Simulation summary

According to DFT-r2SCAN, the Σ11 (441)/(-2-25)[1-10] asymmetric tilt grain boundary in fcc Rh (remark: not checked against measurements; a lower structure may exist; the work of separation may be too high; may not be converged; may depend on the cell's size) has a W_sep of 4.11 J/m2.

At the DFT-PBEsol level, a contact between two (111) faces of Al3Sc in the L12 structure with 8.1 fluorine atoms per square nanometer in between (bottom layer first, close-packed rows kept parallel, leads in twinned orientation) (remark: the same calculation in r2SCAN missed its lab check; an idealized interface; a lower structure may exist) shows an interface-stack work of separation, weakest plane of 1.34 J/m2.

At the DFT-PBEsol level, the Σ25 (534)[11-2] symmetric tilt grain boundary in fcc Cu (remark: not checked against measurements) shows a W_sep of 2.76 J/m2.

According to DFT-r2SCAN, the Σ59 (7-13)[11-2] symmetric tilt grain boundary in fcc Au (remark: not checked against measurements; a lower structure may exist) has a W_sep of 1.74 J/m2.

According to DFT-HSE06, the (021)-oriented twin boundary within monoclinic ZrO2 (remark: not checked against measurements; a lower structure may exist; may depend on the cell's size) has a W_sep of 2.01 J/m2.

At the DFT-r2SCAN level, the metal-to-metal interface of fcc Ir(111) with an interfacial O dose of 3.5 × 10¹⁴ at/cm² (sequence from the lowest layer up, close-packed rows parallel, top and bottom leads aligned) (remark: this method missed its lab check; an idealized interface) shows an interface-stack work of separation, weakest plane of 3.80 J/m2.

According to DFT-PBEsol, the Σ = 17 [001](410) symmetrical tilt boundary in NaCl-type ZrN (remark: not checked against measurements) has a W_sep of 1.69 J/m2.

At the DFT-r2SCAN level, the Σ13 (431)[-111] symmetric tilt grain boundary in fcc Al (remark: not checked against measurements) shows a W_sep of 1.60 J/m2.

At the RPBE level, the Σ3 (11 11 -4)/(1 1 16)[1-10] asymmetric tilt grain boundary in bcc W (remark: not checked against measurements) shows a W_sep of 5.40 J/m2.

At the RPBE level, the Σ19 (32-50)[0001] symmetric tilt grain boundary in hcp Zr (remark: not checked against measurements; a lower structure may exist; the work of separation may be too high; may not be converged; may depend on the cell's size) shows a W_sep of 2.73 J/m2.

According to DFT-r2SCAN, the Σ17 (530)/[001] symmetric tilt GB in a bcc Nb bicrystal (remark: not checked against measurements; may depend on the cell's size) has a W_sep of 3.67 J/m2.

According to DFT-PBEsol, symmetric [1-100] tilt GB on the (11-28) plane in hcp Ru (remark: not checked against measurements) has a W_sep of 4.87 J/m2.

At the DFT-PBEsol level, the Σ13 (320)[001] symmetric tilt grain boundary in bcc Ta (remark: not checked against measurements) shows a W_sep of 4.23 J/m2.

According to DFT-PBEsol, the Σ3 (55-1)/(117)[1-10] asymmetric tilt grain boundary in CsCl-type RhAl (remark: not checked against measurements) has a W_sep of 3.63 J/m2.

According to DFT-HSE06, the Σ67 (337)[1-10] symmetric tilt grain boundary in diamond-cubic Si (remark: not checked against measurements; a lower structure may exist; may depend on the cell's size) has a W_sep of 2.58 J/m2.

According to DFT-r2SCAN, the (22-45) twin boundary in WC-type MoP (remark: not checked against measurements) has a W_sep of 2.82 J/m2.

According to RPBE, the Σ11 (441)/(-2-25)[1-10] asymmetric tilt grain boundary in rock-salt TiN (remark: not checked against measurements) has a W_sep of 2.51 J/m2.

According to RPBE, the Σ11 (113)[1-10] symmetric tilt grain boundary in rock-salt HfN (remark: not checked against measurements) has a W_sep of 2.28 J/m2.

At the RPBE level, a layer of nitrogen (11.3 atoms/nm²) sandwiched between two (110) surfaces of C11b-type MoSi2 (from bottom to top, no twist between close-packed directions) (remark: the same calculation in r2SCAN missed its lab check; an idealized interface; the parted faces rebuild; a lower structure may exist) shows an interface-stack work of separation, weakest plane of 1.50 J/m2.

At the RPBE level, the (11-23)[1-100] symmetric tilt grain boundary in AlB2-type TiB2 (remark: not checked against measurements) shows a W_sep of 3.80 J/m2.

At the DFT-r2SCAN level, the rutile SnO2 (201)[010] symmetric tilt grain boundary (remark: not checked against measurements; may depend on the cell's size) shows a W_sep of 1.61 J/m2.

According to DFT-r2SCAN, the (21-32) twin boundary in osmium with the hexagonal close-packed structure (remark: not checked against measurements) has a W_sep of 5.73 J/m2.

At the DFT-PBEsol level, the (30-34) boundary between twin-related grains of WC in the WC crystal structure (remark: not checked against measurements; a lower structure may exist) shows a W_sep of 5.61 J/m2.

At the DFT-PBEsol level, the Σ3 (55-1)/(117)[1-10] asymmetric tilt grain boundary in CsCl-type RuAl (remark: not checked against measurements) shows a W_sep of 3.90 J/m2.

At the DFT-PBEsol level, the Σ49 (853)[-111] symmetric tilt grain boundary in bcc Mo (remark: not checked against measurements) shows a W_sep of 4.80 J/m2.

At the DFT-r2SCAN level, the Σ9 (114)[1-10] symmetric tilt grain boundary in rock-salt MgO (remark: not checked against measurements) shows a W_sep of 2.30 J/m2.

At the DFT-PBEsol level, MnP-type PtSi(010) with 7.5 F/nm² at its interface with another MnP-type PtSi(010) (from bottom to top, no twist between close-packed directions) (remark: the same calculation in r2SCAN missed its lab check; an idealized interface; the parted faces rebuild) shows an interface-stack work of separation, weakest plane of 0.80 J/m2.

According to DFT-r2SCAN, the Σ75 (7-51)[11-2] symmetric tilt grain boundary in fcc Ag (remark: not checked against measurements; a lower structure may exist) has a W_sep of 1.78 J/m2.

According to DFT-PBEsol, the Σ21 (4-21)[11-2] symmetric tilt grain boundary in rock-salt TiC (remark: not checked against measurements) has a W_sep of 3.66 J/m2.

According to RPBE, the C40 TaSi2(0001)/O/C40 TaSi2(0001) junction with 3.4 O atoms/nm² (from bottom to top, no twist between close-packed directions) (remark: the same calculation in r2SCAN missed its lab check; an idealized interface; the parted faces rebuild) has an interface-stack work of separation, weakest plane of 2.37 J/m2.

At the DFT-r2SCAN level, the D513 Ni2Al3(11-20) / 3 O atoms per nm² / D513 Ni2Al3(11-20) junction (listed from the bottom up, close-packed rows parallel) (remark: this method missed its lab check; an idealized interface) shows an interface-stack work of separation, weakest plane of 3.32 J/m2.

At the DFT-r2SCAN level, the (110) twin domain boundary in β-Ga2O3 (remark: not checked against measurements; a lower structure may exist) shows a W_sep of 1.78 J/m2.